Computed values

r2SCAN predicts that I_i in Ni3Al (Pm-3m, no. 221) (most stable site, I takes a site of Al and pushes that atom out, I next to 12 Ni, one Al atom moved from its own site to a site of Ni, host Ni displaced off the lattice sites, I taken from HI with release of H2) (remark: not checked against measurements; run without spin, though r2SCAN would give the crystal moments; the lowest interstitial has a host atom off its site, which may take a high barrier to reach; in the undisturbed crystal it would dissolve less, bind to vacancies much more strongly and perhaps move faster; the small cell strains the interstitial, raising its energy) has a solution energy without ZPE correction of 6.58 eV and a heat of solution with zero-point correction of 6.60 eV. r2SCAN gives antimony interstitial in amorphous SiBCN with 8% hydrogen (charge q = +3, EF − E_VBM = Eg/2, mean of the per-cell minimum-energy sites) (remark: not checked against measurements; the glass is a bond-switching model; the guest binds to a flaw of the glass in some cells; the glass settled further in some cells) a dissolution energy relative to bulk Sb of 3.37 eV and an E_sol (ref. free Sb atom) of 0.83 eV. RPBE on r2SCAN geometries gives Al_Si in IrSi (Pnma, no. 62) (remark: not checked against measurements) a defect formation energy of dissolved Al, chemical potentials fixed by bulk Al and bulk Si of 0.20 eV. PBEsol on r2SCAN geometries predicts that Hf on Zr's site in ZrN (Fm-3m) (remark: not checked against measurements) has a defect formation energy of dissolved Hf, chemical potentials fixed by bulk Hf and bulk Zr of 0.09 eV. r2SCAN gives interstitial B in CoSi (P213) (most stable site, B next to 3 Si and 4 Co, B taken from α-rhombohedral B) (remark: not checked against measurements) a solution energy without ZPE correction of 2.96 eV. optB86b-vdW on r2SCAN geometries gives Ir_i in TiN (Fm-3m, no. 225) (remark: not checked against measurements) a dissolution energy of Ir, referenced to bulk Ir of 10.70 eV. r2SCAN gives Cl at a vacancy trap on the Ti sublattice of Ti2AlN (P63/mmc, no. 194) (3-fold Ti-coordinated Cl, one Al transferred from the Al to the Ti sublattice, relative to the defect-free host, chemical potentials from gaseous Cl2 and pure Ti) (remark: not checked against measurements) a solution energy without ZPE correction of 3.04 eV and a heat of solution with zero-point correction of 3.07 eV. r2SCAN on r2SCAN+rVV10 geometries predicts that one N2 molecule in GeSe glass (min.-energy site, 1 cell, d(center–nearest atom) = 2.87 Å in pristine glass, min. contact d(N···Ge) = 3.07 Å) (remark: not checked against measurements; a learned potential made the glass) has an insertion energy (from the gas phase, negative when bound) of 0.50 eV. PBEsol on r2SCAN geometries gives Os_Al in TiAlN2 (I41/amd, no. 141) (ordered alloy) (remark: not checked against measurements) a defect formation energy of dissolved Os, chemical potentials fixed by bulk Os and bulk Al of 3.82 eV. r2SCAN+rVV10 on r2SCAN geometries gives interstitial Sn in amorphous Ta2O5 (charge q = +2, EF − E_VBM = Eg/2, mean of the per-cell minimum-energy sites) (remark: not checked against measurements; a learned potential made the glass; the glass settled further in some cells) a dissolution energy relative to bulk Sn of -1.53 eV and an E_sol (ref. free Sn atom) of -4.92 eV. optB86b-vdW on r2SCAN geometries gives Ag on Nb's site in NbAl3 (I4/mmm) (remark: not checked against measurements) a defect formation energy of dissolved Ag, chemical potentials fixed by bulk Ag and bulk Nb of 2.38 eV. PBEsol on rescaled r2SCAN geometries predicts that O at a vacancy trap on the N sublattice of TiTaN2 (I41/amd, no. 141) (O next to 3 Ta, 3 Ti and 2 N, vacancy formation included, O from H2O releasing H2, removed N referenced to the pure element) (remark: not checked against measurements; the real crystal is probably full of vacancies, unlike this ideal one) has a solution energy without ZPE correction of 1.52 eV and a solution energy E_sol with r²SCAN ZPE of 1.28 eV. RPBE on r2SCAN geometries gives Bi_N in Nb4N3 (I4/mmm, no. 139) (lowest-energy inequivalent site) (remark: not checked against measurements) an E_sol(Bi) vs. bulk Bi and N2 of 10.30 eV. RPBE on rescaled r2SCAN geometries gives O at a vacancy trap on the Si sublattice of MoSi2 (I4/mmm, no. 139) (O coordinated by 2 Si and 1 Mo, vacancy formation energy included, O referenced to O2 gas and removed Si to elemental Si) (remark: not checked against measurements; vacancy energies converge slowly with the cell's size in this crystal) a solution energy without ZPE correction of 1.62 eV and a solution energy E_sol with r²SCAN ZPE of 1.64 eV. PBEsol on rescaled RPBE geometries gives P_i in Ni (Fm-3m, no. 225) (ferromagnetic state, energetically preferred site, 6-fold Ni-coordinated P, PH3 as P source and H2 as by-product) (remark: not checked against measurements) a solution energy without ZPE correction of 1.16 eV and a dissolution energy with RPBE zero-point correction of 1.01 eV. PBEsol on r2SCAN geometries gives interstitial Rh in amorphous CaMgSi2O6 (charge q = +2, EF − E_VBM = Eg/2, mean of the per-cell minimum-energy sites) (remark: not checked against measurements; a learned potential made the glass) a dissolution energy relative to bulk Rh of 3.41 eV and an E_sol (ref. free Rh atom) of -3.26 eV. r2SCAN+rVV10 on rescaled r2SCAN geometries gives He_i in TiC (Fm-3m, no. 225) (energetically most favorable site, chemical potential taken from gaseous He) (remark: not checked against measurements) a solution energy without ZPE correction of 5.02 eV and a solution energy E_sol with r²SCAN ZPE of 5.10 eV. r2SCAN predicts that Zr on Mo's site in MoN (Pnma) (rich limits set by the pure elements or spontaneous vacancies, ignoring other compounds) (remark: not checked against measurements; the perfect host can distort, which makes this less sure) has a dissolution energy of Zr from bulk Zr (Mo-rich) of -1.86 eV and a dissolution energy of Zr from bulk Zr (N-rich) of -2.89 eV. r2SCAN gives Sn on N's site in TaN (P-62m) (remark: not checked against measurements; may not be converged with the cell's size) an E_sol(Sn) vs. bulk Sn and N2 of 11.76 eV. optB86b-vdW on r2SCAN geometries predicts that Ca_Ta in TaB2 (P6/mmm, no. 191) (remark: not checked against measurements) has a defect formation energy of dissolved Ca, chemical potentials fixed by bulk Ca and bulk Ta of 0.05 eV. r2SCAN predicts that Be on Ni's site in NiSi2 (Fm-3m) (remark: not checked against measurements) has a defect formation energy of dissolved Be, chemical potentials fixed by bulk Be and bulk Ni of 2.31 eV. r2SCAN gives interstitial Bi in amorphous W4N (starting positions at the largest voids, after relaxation, mean over sites) (remark: not checked against measurements; a learned potential made the glass; the glass settled further at some sites) a dissolution energy relative to bulk Bi of 3.34 eV. HSE06 on r2SCAN geometries gives an extra Sc atom in amorphous sp²-bonded BN (charge +2, Fermi level at mid-gap, mean over cells' lowest sites) (remark: not checked against measurements; the glass is a bond-switching model; charge or spin leaves the guest in some cells; the guest binds to a flaw of the glass in some cells; the glass settled further in some cells) an E_sol (ref. free Sc atom) of -6.04 eV. r2SCAN predicts that an extra Ti atom in amorphous Al3O3N (charge +3, Fermi level at mid-gap, mean over cells' lowest sites) (remark: not checked against measurements; a learned potential made the glass; the glass settled further in some cells) has a dissolution energy relative to bulk Ti of -0.03 eV and an E_sol (ref. free Ti atom) of -4.68 eV. RPBE on r2SCAN geometries gives Co on Mo's site in Mo3Al (Pm-3n) (remark: not checked against measurements) a defect formation energy of dissolved Co, chemical potentials fixed by bulk Co and bulk Mo of 1.00 eV. r2SCAN predicts that an isolated Ir atom dissolved interstitially in an amorphous Si-rich SiN:H dielectric (H atomic fraction 13%) (for q = 0, averaged over cells with only the lowest-energy site of each counted) (remark: not checked against measurements; the glass is a bond-switching model; an electronic state is unsure) has a dissolution energy relative to bulk Ir of 0.25 eV and an E_sol (ref. free Ir atom) of -6.85 eV. optB86b-vdW on r2SCAN geometries predicts that Bi_N in Ta4N5 (I4/m, no. 87) (lowest-energy inequivalent site, rich limits bounded by the elemental phases or spontaneous vacancy formation, competing compounds not considered) (remark: not checked against measurements) has a dissolution energy of Bi from bulk Bi (Ta-rich) of 6.46 eV and a dissolution energy of Bi from bulk Bi (N-rich) of 8.51 eV. r2SCAN+rVV10 on rescaled r2SCAN geometries gives vacancy-trapped iodine in W (Pm-3n, no. 223) (I in V_W at the preferred W site, CN = 14 W, vacancy cost included, I supplied by HI with H2 given off) (remark: not checked against measurements) a solution energy without ZPE correction of 4.97 eV and a solution energy E_sol with r²SCAN ZPE of 4.98 eV. RPBE on r2SCAN geometries predicts that Ca_Ni in NiAl (Pm-3m, no. 221) (remark: not checked against measurements; may not be converged with the cell's size) has a defect formation energy of dissolved Ca, chemical potentials fixed by bulk Ca and bulk Ni of 3.87 eV. optB86b-vdW on r2SCAN geometries predicts that Ga_Al in RuAl (Pm-3m, no. 221) (chemical-potential range limited by precipitation of the pure elements or by vacancies forming spontaneously, without other compounds as competing phases) (remark: not checked against measurements) has a dissolution energy of Ga from bulk Ga (Ru-rich) of -0.56 eV and a dissolution energy of Ga from bulk Ga (Al-rich) of 0.69 eV. DD-PBE0 on r2SCAN geometries predicts that interstitial Ru in amorphous SrTiO3 (charge q = +3, EF − E_VBM = Eg/2, mean of the per-cell minimum-energy sites) (remark: not checked against measurements; a learned potential made the glass) has an E_sol (ref. free Ru atom) of -4.19 eV. r2SCAN gives Zr_Ti in TiSi2 (Cmcm, no. 63) (remark: not checked against measurements) a defect formation energy of dissolved Zr, chemical potentials fixed by bulk Zr and bulk Ti of 0.04 eV.